aluminum nitride, (10-10) facet, 10.8 Å thick film by PBE+D3 => valence band maximum below the vacuum level 5.7 eV [experiment: AlN (P63mc): ionisation energy 9.5 eV (air-exposed epitaxial film, unchanged after sputter and anneal, synchrotron ARUPS)]
NiAl5 in P2/m by r²SCAN => formation energy per atom -0.2 eV atom⁻¹
cadmium hafnate in R3c, (11-20) facet, 8.3 Å thick film by GGA-PBEsol => electron affinity χ 4.1 eV
ordered Ge2.5Si0.5N4 in R-3m, neutral O at an interstitial site, calculated in a cell of 28 atoms by GGA-PBE => maximum atomic displacement in the host lattice 0.632 Å
Y2ScAlN4 in R3m by PET-OMAD-S (machine-learned potential) => elastic stiffness constant C44 118.7 GPa, ν_VRH 0.244, longitudinal sound speed in the polycrystalline material 7.993 km/s, isotropic aggregate V_S 4.652 km/s, Debye temperature from elastic wave velocities 671.6 K
PbHg2Zn3Se6 in Cm, As-for-Se substitution (site 6 of 6), As doping level: 16.7% by GGA-PBE => a 15.21 Å, lattice parameter b 4.079 Å, cell length c 11.53 Å, mean dopant–neighbour distance over the 4 closest atoms 2.505 Å, change in cell volume per atom -0.360 %
ScAl2InN4 in Cmmm by GGA-PBE => mass density 5.284 g/cm³, ⟨d_NN⟩ 2.179 Å, a 6.195 Å, lattice parameter b 8.769 Å, cell length c 3.121 Å, mean separation ⟨d⟩ between scandium and its 6 closest neighbors 2.165 Å
HfTiN2 in P-6m2, (11-20) surface, 7.6 Å film by GGA-PBEsol => ⟨d_NN⟩ 2.064 Å, geometric slab thickness excluding atomic radii 6.100 Å, minimum distance between any two atoms 1.953 Å
Ni2SeTe in P4mm, sheet, 1 layer by LDA => energy of cleavage 0.7 J/m2
BaSrTe2O6 in Pm by SevenNet-0+D3(BJ) (machine-learned potential) => formation energy per atom -2.0 eV atom⁻¹
orthorhombic tridymite (silicon dioxide) in C222_1, neutral Si vacancy, calculated in a cell of 36 atoms by r²SCAN => cell spin magnetic moment 2 μ_B, largest single-site spin moment (m_max) 0.764 μ_B
tungsten, substitutional Cu impurity, sublattice concentration 1/32 by GGA-PBEsol (remark: doubtful) => ΔE_sub 1.5 eV
CoSBr in Pmmn, isolated sheet, 2 monolayers by GGA-PBE => DOS near E_F (about ±0.2 eV) 0.327 states/eV per atom
Se5S4 in P1 by PBE+D3(BJ) => electron effective mass 0.22 m_e
CdGeZn2Sn2O8 in C2/m by r²SCAN (remark: doubtful: it includes the strain energy of another functional's geometry) => formation energy per atom -1.5 eV atom⁻¹
bcc metallic lithium, (110) facet, 12.1 Å thick film by GGA-PBE => surface formation energy 0.5 J/m2
rock-salt yttrium antimonide in Fm-3m by SevenNet-0 (machine-learned potential) => formation energy per atom -1.2 eV atom⁻¹ [experiment: formation enthalpy -1.15 eV/atom (NaCl type)]
ordered Ga0.125Al0.875P in Pm, As-for-P substitution (site 4 of 6), sublattice concentration 1/16 by HSE06@PBE => calculated largest E_g near the Fermi energy 2.467 eV, calculated HOMO-LUMO energy gap ΔE_HL 2.467 eV
YScInN3 in P3m1, neutral antisite In on the Y sublattice, 24-atom supercell, referenced to the pure elements by BLYP (remark: doubtful: it includes the strain energy of another functional's geometry) => formation enthalpy 4.3 eV
wurtzite indium(III) arsenide in P6_3mc, (10-10) facet, 3.8 Å thick film by RPBE => valence band maximum below the vacuum level 4.9 eV [experiment: InAs (F-43m): ionisation energy 5.3 eV (photoemission threshold)]
germanium, (001) facet, H-capped slab of thickness 10.0 Å by GGA-PBEsol => electron affinity χ 3.6 eV
wurtzite boron nitride, (10-10) facet, 13.2 Å thick film by HSE => calculated energy gap 5.3 eV [experiment: bulk BN (hexagonal, P63/mmc): band gap 5.9 eV]
WSiC2 in P6_3mc by GGA-PBE => elastic stiffness constant C33 455.4 GPa, elastic stiffness constant C44 58.79 GPa
Ta2NbWC4 in P3m1, Zr substituting for Ta (site 2 of 2), 1 in 8 by GGA-PBE => DOS near E_F (about ±0.4 eV) 0.239 states/eV per atom